Compound  Symmetry  Case  Method  Remark  Result
O-decorated Σ3(112)/[1$\bar{1}$0] STGB in fcc-Ir  -  interstitial, 1.38 solute atoms/nm²  PBEsol + spin-orbit coupling + Landauer transport  the same calculation in r2SCAN missed its lab check on pure metals' clean boundaries; may not be converged  Δγ$_{GB}$ (specific resistance change from the clean GB) -0.017 fΩ m²; area-normalized resistance 0.584 fΩ m²; mean reflection coefficient for electrons 52.6 %; area-normalized Landauer conductance 0.9005 ×10¹⁵ S/m²
gaseous PdH(hfac)  -  name: (hexafluoroacetylacetonato)hydridopalladium  ωB97M-V without VV10//ωB97X-D3(BJ)  not checked against measurements  isotropic static electronic polarizability 15.9 Å³
tetragonal HfO$_{2}$  -  Ag atom occupying a Hf lattice site, chemical potentials referenced to the elemental phases  rev-vdW-DF2 with HSE06 band edges  not checked against measurements  defect formation energy with E$_{F}$ halfway between the VBM and CBM 9.34 eV; most stable charge state with the Fermi level at midgap -3 e
Si$_{2}$Cl$_{6}$* → SiCl$_{2}$SiCl$_{3}$* + Cl* elementary reaction on Si-terminated ZrSi$_{2}$ ((021) facet, axes c < a < b)  -  -  harmonic transition-state theory on r2SCAN+rVV10//rev-vdW-DF2  the same calculation in rev-vdW-DF2 missed its lab check on barriers; an adsorbed state has a lower form, perhaps behind a barrier; DFT didn't follow the whole path  log10 of the forward rate constant in s⁻¹ at 200 °C 9.4; log10 of the forward rate constant in s⁻¹ at 300 °C 9.8; log10 of the forward rate constant in s⁻¹ at 400 °C 10.2
O vacancy with added 2 H near the interface of HfO2/SiO2 on Si(001) (model 2)  -  0.0 Å deep in Si, interface 1, top SiO$_{2}$/Si(001) interface  HISS  one site in one model; not checked against measurements  binding energy against dissociation into 2 free H atoms (positive = bound), with charge 0 conserved 4.92 eV; binding energy of 2 H atoms with respect to free atoms, positive for bound, Fermi level at the Si valence-band edge 4.92 eV; binding energy relative to 2 atomic H (positive if bound), Fermi level at the center of the Si bandgap 4.92 eV; E$_{bind}$ (positive = bound) referenced to 2 H atoms in vacuum, E$_{F}$ = E$_{C}$ of Si 4.92 eV
polar orthorhombic (Pca21) HfO$_{2}$ with Tb on 12.5% of the cation sites and compensating vacancies on 3.12% of the O sites  -  zero stress, one Hf$_{28}$Tb$_{4}$O$_{62}$ SQS supercell, best unconstrained minimum-energy path found for switching 32 f.u.  r2SCAN+rVV10  not checked against measurements; its saddle is one of uniform reversal  activation barrier for ferroelectric switching 38.7 meV per formula unit
non-crystalline Ga-Zn oxide of metal composition Ga:Zn = 2:1  -  O atom (neighbours Ga at 1.79 Å (which has 4 O), Ga at 1.88 Å (4 O), Ga at 1.98 Å (3 O); 3.05 Å from the defect) at an O vacancy holding one H (charge -1; as H on metal; the missing O was bonded to 3 Ga; nearest metals Ga at 1.5 Å, Ga at 1.7 Å, Ga at 2.1 Å, Zn at 3.6 Å and Ga at 3.6 Å)  LAK on r2SCAN geometries  such values missed their lab check; a learned potential made the glass; metals trap two of the electrons  oxygen-17 quadrupolar coupling C_Q 5.36 MHz; quadrupolar asymmetry 0.23
hafnon (HfSiO$_{4}$)  -  H interstitial defect paired with a La atom occupying a Hf lattice site, q = 0, point group C1  RPBE at r2SCAN's lattice  -  H–O bond length at the defect (96-site supercell, single k-point) 1.012 Å; H···O distance from the defect's H to the nearest acceptor it faces (96-site supercell, single k-point) 1.717 Å
the gas-phase ion-pair formation e⁻ + MnCp(C2Me2)(CO) → MnCp(CO)⁻ + MeC≡CMe⁺ + e⁻  -  C2Me2: 2-butyne  r2SCAN-D4//ωB97X-D3(BJ)  not checked against measurements; a ground state's spin is unsure  thermochemical onset at 0 K 9.64 eV
monoclinic ZrO2  P21/c  Ge on Zr's site next to Hf on Zr's site, charge -1, spin 1/2, about C1 symmetry, nucleus: O with 3 Zr at 2.09 to 2.17 Å, 2.58 Å from the atom with the most spin  HSE06  this charge is never the stable one  p-orbital spin population in the atom's PAW sphere 0.045 electrons
CuAl$_{2}$  I4/mcm, #140  randomly distributed substitutional Ru on Cu sites, 19% of Cu sites, equivalent to 6.2 per 100 total lattice sites  r2SCAN on PBEsol geometries  -  Fermi-level DOS per atom 0.36 states/(eV atom)
zinc blende ZnS  F$\bar{4}$3m, #216  zinc–sulfur divacancy, minimum-energy configuration at every charge state  r2SCAN  not checked against measurements  (0/2−) thermodynamic transition level above the valence band edge 1.86 eV; pressure coefficient of the (0/-2) charge transition level with respect to the valence band edge -107 meV/GPa; shift per unit pressure of the (0/-2) trap depth measured from the conduction band edge, E$_{C}$ − E$_{T}$ 166 meV/GPa
Ga$_{2}$O$_{3}$  C2/m, #12  cleavage along the (101) plane, β-Ga2O3 structure, b < c < a, β = 104°, corrugated cleavage with an interlock depth of 1.27 Å, both surfaces Ga-terminated  r2SCAN  this cut was chosen for its relaxed work, and a flat one may break fewer bonds; on a k-mesh that may miss the band edges  calculated band gap at a rigid opening of 1.4 Å 0.63 eV; calculated band gap at a rigid opening of 1.9 Å 0.17 eV; calculated band gap at a rigid opening of 2.6 Å 0.00 eV; calculated band gap at a rigid opening of 3.6 Å 0.00 eV
bare Co(0001)  -  C atom (bonded to H, C and S, and to Co of the surface; one of 2 alike) of intact adsorbed thiophene, coverage 1.19 per nm²  r2SCAN on r2SCAN+rVV10 geometries  at best metastable, as a reacted form is lower  net Bader charge of the carbon atom in the ground state -0.30 e; Bader charge on C in the core-hole state, including the charge of the hole -1.18 e; number of electrons gained by the adsorbate on core-hole formation from Bader analysis, which overestimates the charge transfer 0.88
Zn$_{2}$SnO$_{4}$  P4$_{1}$22, #91  N interstitial defect  G0W0@r2SCAN + r2SCAN relaxation energies  a lower state may be missing; a charge may not be stable; the host's gap may be too narrow; not converged with the cell's size; not checked against measurements  acceptor ionization energy (0/−) 3.40 eV
bare α-Al$_{2}$O$_{3}$ surface with (0001) orientation  -  reaction SiCl3* → SiCl2* + Cl* (further dissociation; following Si2Cl6 → SiCl3* + SiCl3*; the grafted Si is bonded to one O of the surface; SiCl3 = trichlorosilyl), lateral cell area of 1.37 nm²  r2SCAN+rVV10  -  Bader charge of the reacting O atom at the transition state -1.72 e; Bader charge of the reacting Al atom at the transition state 2.56 e; Bader charge of the reacting Si atom at the transition state 3.15 e; Bader charge of the reacting Cl atom at the transition state -0.81 e
H$_{2}$ adsorbed on Al-terminated Al$_{3}$Ti(110) precovered with 11.4 Cl per nm²  -  lateral cell area: 1.4 nm²  r2SCAN+rVV10//rev-vdW-DF2  the same calculation in rev-vdW-DF2 missed its lab check on clean surfaces; the surface itself rearranges; an adsorbed state may be short-lived; the layer has a lower arrangement that the search missed; may include a further rebuilding of the surface  ΔE$_{ads}$ (negative for stable adsorption) -0.06 eV; weakening of adsorption relative to the clean surface (positive if weaker) -0.01 eV
wurtzite ZnO with Ca on 25% of the cation sites  -  (0001) film at +2% biaxial strain, one quasi-random Zn36Ca12O48 cell, lowest unconstrained path found for polarization reversal in 48 formula units  PBEsol  not checked against measurements  activation barrier for ferroelectric switching 32.9 meV per formula unit
a single Sn adatom at an A step (with a square microfacet) of Pt(111)  -  -  transition-state theory on RPBE with PBEsol's prefactor  the same calculation in r2SCAN+rVV10 missed its lab check on barriers; the prefactor is assumed, and may be tenfold off  k$_{ex}$,down per path (T = 25 °C) 2000 s⁻¹; k$_{ex}$,down per path (T = 100 °C) 130000 s⁻¹; k$_{ex}$,down per path (T = 250 °C) 1.4e+07 s⁻¹; k$_{ex}$,down per path (T = 400 °C) 1.9e+08 s⁻¹
Si DB backed by three Si atoms near the Si(001)/Al$_{2}$O$_{3}$ interface  -  0.9 Å into the Si from interface 1, the upper (001) face of Si against Al2O3, total charge -1, reaction: Si-H → H in one of that atom's back bonds  HSE06  one path at one site in one model; more than one step, with one saddle converged; this method missed its lab check  energy of the transition state relative to the neutral passivated site alone and an electron at the conduction edge of Si 1.97 eV
(100) surface of TiN, initially bare, where 5.6 N per nm² are each replaced by 2 O  -  recoil ejection of TiO from the surface, outward-normal kick to the whole TiO group incl. shared ligands, 3 Ti-N, 2 Ti-O and 1 O-Ti bonds to the surface, Ti 1.77 Å below the highest atom, 0.71 nm² cell, 0 K, one trajectory, 13.95 eV recoil  r2SCAN molecular dynamics  -  instantaneous restoring force experienced by the TiO moiety at time 75.96 fs 1.02 eV/Å; instantaneous restoring force experienced by the TiO moiety at time 91.12 fs 1.03 eV/Å; instantaneous restoring force experienced by the TiO moiety at time 107.36 fs 0.86 eV/Å; instantaneous restoring force experienced by the TiO moiety at time 123.4 fs 0.79 eV/Å; instantaneous restoring force experienced by the TiO moiety at time 142.74 fs 0.39 eV/Å; instantaneous restoring force experienced by the TiO moiety at time 161.24 fs 0.19 eV/Å
the gas-phase ion-pair formation e⁻ + MoCl3(NMe2) → MoCl2(NMe2)⁺ + Cl⁻ + e⁻  -  -  CCSD(T)//ωB97X-D3(BJ)  not checked against measurements  thermochemical onset at 0 K 7.52 eV
bilayer WSSe along the AbA BcB → AbA CaC sliding path (bottom layer Se-W-S, top layer S-W-Se, read upward)  -  at 4 GPa vertical pressure, sites listed from the bottom up, capitals for anions  r2SCAN+rVV10  not checked against measurements  shear domain wall energy (Frenkel-Kontorova model) 1.504 eV/nm; tensile domain wall energy (Frenkel-Kontorova model) 2.387 eV/nm; tensile domain wall width (Frenkel-Kontorova model) 4.40 nm
H_O-doped Zn$_{2}$SnO$_{4}$ (P$_{4122}$) at 3.12% site fraction, 1.5×10²¹ H/cm³  -  periodic array of neutral dopants, site beside 3 Zn and 1 Sn, at the undoped r2SCAN lattice, site symmetry 1  r2SCAN  not checked against measurements  avg. NN bond length at the H atom 2.194 Å; smallest first-neighbour distance around hydrogen 1.866 Å; maximum H–ligand bond length 2.555 Å; distance of H from the ideal lattice position 0.30 Å; average first-nearest-neighbor (1NN) distance at the host site prior to substitution 2.042 Å; mean Δa/a$_{0}$ (free cell) 0.255 %
aqueous conversion of [Cd(C2H7NO)2(H2O)2]²⁺ (distorted octahedral, singlet, ligand bound by 2 alcohol OH and 2 amine N, protonated at coordinated alcohol O ×2) to [Cd(C2H7NO)2(H2O)]²⁺ (square pyramidal, singlet, ligand bound by 2 alcohol OH and 2 amine N, protonated at coordinated alcohol O ×2)  -  balanced by liquid water; ligand, in any protonation state: ethanolamine  LC-ωPBE-D3(BJ)/SMD//B3LYP-D4 with no outer waters  not checked against measurements  Gibbs energy change under standard-state conditions at 25 °C 2.5 kJ/mol
wurtzite GaN  -  F interstitial defect paired with a Li atom occupying a Ga lattice site, net spin moment: 0 μB for charge +1, 1 μB for charge 0  r2SCAN  the same atoms are lower as another defect; the spin is unsure; may be a broken-symmetry spin state; one charge would lose its carrier to a band; such values missed their lab check  effective phonon energy at charge +1, +1/0 configuration coordinate 24 meV; ΔE$_{rel}$ at q = 0, initial geometry q = +1 0.48 eV; S$_{HR}$ in charge state 0, from the geometry of charge state +1 14; effective phonon energy at charge 0, +1/0 configuration coordinate 27 meV
uncharged 180° domain wall in an SnS-type monolayer of Sn2STe (Sn and S above, Sn and Te below)  -  started between two rows, two walls per 6 cells  LDA  not checked against measurements; the wall may be at a saddle, and functionals differ widely  domain wall energy (negative if stripe domains are favored) 25.73 meV/Å; maximum polar displacement within a domain as a fraction of the single-domain value 0.95
amorphous In-Ga-Zn oxide (In:Ga:Zn = 1:1:2)  -  O atom (of a hydroxyl; neighbours Zn at 2.10 Å (which has 4 O), In at 2.18 Å (6 O), In at 2.35 Å (5 O); H at 0.996 Å; 1.0 Å from the defect) at interstitial H (charge +1; as a hydroxyl; nearest metals Zn at 2.2 Å, Zn at 2.5 Å, In at 2.6 Å, In at 2.8 Å and In at 2.8 Å)  LAK with a full core hole on r2SCAN geometries  such values missed their lab check; a learned potential made the glass  shift in the O K-edge absorption threshold with respect to the same atom without the defect 1.84 eV; shift of the intensity-weighted mean energy of the O K-edge absorption vs. the same atom with the defect absent 0.87 eV
gas-phase dissociative ionization e⁻ + Sb(NMe2)3 → Sb(NMe2)2 + NMe2⁺ (rearranged) + 2 e⁻  -  -  r2SCAN-D4//ωB97X-D3(BJ)  not checked against measurements  thermochemical onset at 0 K 8.06 eV
otherwise H-covered Si(001)-2×1, with its top layer of Ge  -  band of the scissor of SiH2 bonded to two Ge (one mode per cell) at the reacting site before the step SiH2* → Si* + H2(g) (bridging the two atoms of one dimer (Ge and Ge)), 2.4 nm² cell  PBEsol  -  harmonic vibrational frequency 835 cm^-1
[WO$_{2}$(C$_{7}$H$_{4}$O$_{3}$)(OH)(H$_{2}$O)]⁻(aq)  -  distorted octahedral, singlet, ligand bound by 1 carboxyl O and 1 phenolic O; ligand, in any protonation state: salicylate  B3LYP-D4/C-PCM with no outer waters  -  O–H distance for the bond involving the most positive hydrogen atom 0.970 Å; ZPE correction 369.8 kJ/mol; coordination number of W 6
SiH3SiH2 adsorbed on Si-terminated NbSi2(10-12) precovered with 16.9 Nb per nm²  -  1.53 nm² cell  rev-vdW-DF2  the surface itself rearranges; the layer rearranges into a lower form than its reference; an adsorbed state may be short-lived; the layer is metastable  shortest Si–Nb bond length between adsorbate and surface 2.58 Å; shortest H–Nb bond length between adsorbate and surface 2.00 Å; largest Si-H bond length inside the adsorbate 1.66 Å; adsorbate Si–Si bond length 2.40 Å